Cu diffusion along the [1-210] symmetric tilt boundary with a (10-13) boundary plane in hcp Ru; DFT (PBEsol) (remark: the same calculation in r2SCAN missed its lab check); E<sub>segr</sub> vs the solute in its ground-state site in bulk Ru (<0 = bound) -0.62 eV
MoSi<sub>2</sub>, (3 2 -3) face, C11b structure, unreconstructed, vicinal to (110); LDA on rescaled PBEsol geometries (remark: not checked against measurements); work function Φ 4.47 eV
F at an interstitial site in low-density amorphous InGaZnO<sub>4</sub>, ρ = 4.75 g cm⁻³, fluoride site at q = -1, bond lengths F–Ga 2.05 Å, F–In 2.24 and 2.31 Å, Fermi level at the CBM, relative to ½F<sub>2</sub>; HISS (remark: a learned potential made the glass; not checked against measurements; one site in one model); formation energy at charge -1 -3.85 eV
Zr<sub>5</sub>Al<sub>3</sub>C (No. 193), at the r2SCAN equilibrium geometry; r2SCAN + Boltzmann transport with a constant mean free path (remark: this method missed its lab check; the bands' parts of the mean Hall coefficient nearly cancel, so unequal scattering could change even its sign; so anisotropic that a polycrystal's value can lie far from the mean); weak-field ordinary Hall coefficient at 295 K with the magnetic field along the a axis -4.55 ×10⁻¹⁰ m³/C; normal Hall coefficient at 295 K in a weak magnetic field parallel to c (negative for n-type conduction) 14.8 ×10⁻¹⁰ m³/C; directional mean of the ordinary Hall coefficient for ω<sub>cτ</sub> ≪ 1 at 295 K (R<sub>H</sub> < 0 for electrons) 1.91 ×10⁻¹⁰ m³/C
O<sub>2</sub> as a molecular interstitial in an amorphous In<sub>2</sub>O<sub>3</sub> matrix, at a site beside a void where it rests at charge 0 as a triplet O2 molecule, with O bonded to In at 2.62 Å, In at 2.64 Å, and O bonded to no metal; r2SCAN meta-GGA (remark: a learned potential made the glass; not checked against measurements, and a related check on crystals missed; one site in one model); effective two-electron correlation energy (U_eff) 0.10 eV
α-cristobalite SiO<sub>2</sub>(101) slab terminated by 4.9 single Si–OH groups per nm² of surface, etch step (*O)3SnF + H2O(g) → (*O)2SnF(OH)···*OH (H2O adding across the Sn-O back bond; Sn in place of the reacting Si atom), simulation box with 1.63 nm² in-plane area; r2SCAN+rVV10; ZPE correction to the activation energy from the adsorbed state -0.12 eV; zero-point vibrational energy (ZPVE) contribution to the transition state energy relative to isolated reactants 0.00 eV; vibrational zero-point correction to ΔE<sub>ads</sub> of the unreacted molecule 0.13 eV; ZPE(product) − ZPE(separated reactants) 0.10 eV
fluorine incorporated in place of oxygen in an amorphous oxide of In, Ga and Zn in the atomic ratio 2:1:3, O site with Ga–O = 1.78 Å and Zn–O = 1.88, 1.97 Å before defect formation, E<sub>F</sub> = E<sub>CBM</sub>, chemical potentials from ½F<sub>2</sub> and ½O<sub>2</sub>; HISS (remark: a learned potential made the glass; not checked against measurements; one site in one model); formation energy at charge +1 -0.65 eV; formation energy at charge -1 0.15 eV
electron-impact ion-pair formation from gas-phase MnCl(CO) producing MnCl⁻ and CO⁺; ωB97M-V//ωB97X-D3(BJ) (remark: not checked against measurements); thermochemical threshold at 0 K 13.27 eV
TiSi<sub>2</sub> (No. 70), point defect Sn<sub>Ti</sub>; PBEsol on r2SCAN geometries (remark: not checked against measurements); heat of solution of tin (references: bulk Sn and bulk Ti) 4.62 eV
Rh(111) (clean surface), surface Rh atom (bonded to 9 Rh, and to O of the adsorbate; 0.1 Å above the adsorbate-free surface's top heavy atom) beside the adsorbed product of the step W(CO)5* → W(CO)4* + CO* (earlier: W(CO)6 dissociates at its bond to CO), areal coverage of 1.01 per square nanometer; r2SCAN+rVV10 (remark: the product may have lower forms); shortest Rh–Rh bond 2.64 Å; largest bond length d(Rh–Rh) 2.74 Å; surface–adsorbate Rh–O bond length 2.40 Å
H elimination from adsorbed cyclo[CH<sub>2</sub>CH<sub>2</sub>CH<sub>2</sub>CH<sub>2</sub>CH<sub>2</sub>] to adsorbed cyclo[CH<sub>2</sub>CH<sub>2</sub>CH<sub>2</sub>CH<sub>2</sub>CH] plus adsorbed H on the Si-terminated TaSi<sub>2</sub>(10-12) surface; RPBE//rev-vdW-DF2 (remark: not checked against measurements); Δ<sub>r</sub>E for separately adsorbed species 0.15 eV
a-TiO<sub>2</sub> (4.1 OH/nm²), reaction [C4H9S]* + Ru(EtCp)2 → EtCp* + [C4H9S]Ru(EtCp) (Ru(EtCp)2 = bis(ethylcyclopentadienyl)ruthenium) at a full inhibitor layer of butanethiol (bound by BuSH + OH* → C4H9S* + H2O; 2.7 per nm²), 1.46 nm² of surface per supercell; rev-vdW-DF2//r2SCAN+rVV10 (remark: not checked against measurements; one patch of a glass that a learned potential made; the separated products may be too high); reaction energy including product desorption, relative to the separated reactants 1.60 eV
HfO2 (Pca21), interstitial Co; DD-RSH-CAM (remark: a lower state may be missing; this method missed its lab check on levels); PL band width W(300 K) for hole capture by the +1 state 0.71 eV
amorphous indium zinc oxide with an atomic In:Zn ratio of 1:2, In atom (bonded to 6 O; 3.12 Å from the defect) at interstitial H (charge +1; as a hydroxyl; nearest metals Zn at 2.4 Å, Zn at 2.6 Å, Zn at 2.6 Å, Zn at 2.6 Å and Zn at 2.7 Å); HSE06 on r2SCAN geometries (remark: such values missed their lab check, which had only other elements; a learned potential made the glass; the structure isn't a minimum in HSE06); quadrupole coupling constant C_Q of ¹¹⁵In 172 MHz
amorphous ZrSiO<sub>4</sub> with one added Al atom, E<sub>F</sub> = E<sub>g</sub>/2 above the VBM; DD-PBE0 on r2SCAN geometries (remark: not checked against measurements; a learned potential made the glass); ground-state charge state 3 e
amorphous oxide with a metal composition of In:Ga:Zn = 3:2:1, Zn atom (neighbours O at 2.03, 2.04, 2.11, 2.20 and 2.35 Å; H at 1.77 Å; nearest metal Zn at 2.84 Å; 1.77 Å from the defect) at an O vacancy holding one H (charge 0; as H on metal; the missing O was bonded to 1 In, 2 Ga and 1 Zn; nearest metals In at 1.8 Å, Ga at 2.0 Å, Zn at 2.2 Å, Ga at 2.5 Å and Ga at 3.5 Å); HSE06 on r2SCAN geometries (remark: a learned potential made the glass; it may ionize in a larger cell; this form is never the stable one in HSE06); integrated s spin density within the atom's PAW sphere 0.020 electrons; l = 1 projected spin population in the atom's PAW augmentation sphere 0.025 electrons; d-projected spin population within the atomic PAW sphere 0.014 electrons
aqueous-phase Ga–O bond scission by HF<sub>2</sub>⁻ in the gallium silicate model cluster [Ga(OH)<sub>3</sub>-OSi(OH)<sub>3</sub>]⁻, 3 additional explicit waters, etchant concentration 1 mol/L, via initial coordination of the entering group to the metal; r2SCAN-D4/SMD//B3LYP-D4 (remark: this method missed its lab check; continuum solvation is poor at so high a charge; the metal has fewer neighbors than in many solids, so may react far more easily than its film; the metal may hold too few waters; ωB97M-V's barriers on metals are below measured ones; forms with a further bridge, which can be much lower, were left out); ΔG‡(25 °C, largest rise from reactants or any earlier minimum) 42.5 kJ mol⁻¹; log10 of the Eyring rate constant per bond (s⁻¹) at 25 °C and 1 M etchant 5.3
rutile-type OsO<sub>2</sub>, at the r2SCAN equilibrium geometry; r2SCAN + spin-orbit coupling; product of bulk resistivity and electron mean free path for current along a, with constant mean free path 22.3 ×10⁻¹⁶ Ω m²; ρ₀λ product along c (constant mean free path approximation) 22.4 ×10⁻¹⁶ Ω m²; product of bulk resistivity and electron mean free path ρ<sub>0λ</sub> (constant λ, conductivity averaged over directions) 22.3 ×10⁻¹⁶ Ω m²
splitting of AlH<sub>3</sub>(N(CH<sub>3</sub>)<sub>3</sub>)* into AlH<sub>3</sub>* and N(CH<sub>3</sub>)<sub>3</sub>* on the Al/Rh termination of RhAl(110); r2SCAN+rVV10//rev-vdW-DF2 (remark: this method puts whole depositions too far uphill); Δ<sub>r</sub>E for separately adsorbed species 0.36 eV
gaseous Ni(EtCp), name: (ethylcyclopentadienyl)nickel; r2SCAN-D4//ωB97X-D3(BJ) (remark: a ground state's spin is unsure); adiabatic ionisation energy 6.33 eV
a-Al<sub>2</sub>O<sub>3</sub> (7.2 OH/nm²), reaction OH* + Hthd → thd* + H2O (Hthd = 2,2,6,6-tetramethyl-3,5-heptanedione (enol)), 2.22 nm² supercell, gas pressure 10 Pa; transition-state theory on optB88-vdW//r2SCAN+rVV10 (remark: not checked against measurements; one patch of a glass that a learned potential made; the slab has a lower form); E<sub>a</sub>,des of the gaseous product at 250 °C (Arrhenius) 0.62 eV; log10 of the desorption rate constant of the gaseous product in s⁻¹ at 250 °C 10.9
the reaction CNH2* → NH2* + C* on Ni-terminated δ-Ni2Si(100) (axes b < a < c); r2SCAN+rVV10//rev-vdW-DF2 (remark: not checked against measurements); Δ<sub>r</sub>E for separately adsorbed species -0.14 eV
solid Zn4(dmae)4(Et)4, molecular crystal, SG P21/c, 4 f.u./primitive cell, disordered structure treated as ordered; rev-vdW-DF2; dens. 1.425 g/cm³; lattice parameter along the unique axis 10.770 Å
wurtzite ZnO (P63mc), Ag on Zn's site, net spin 2 μB at charge +1 and 1 μB at charge 0; r2SCAN meta-GGA (remark: one charge would lose its carrier to a band; this method missed its lab check); (+/0) charge transition level above the VBM -0.08 eV; (+/0) charge transition level below the CBM 1.34 eV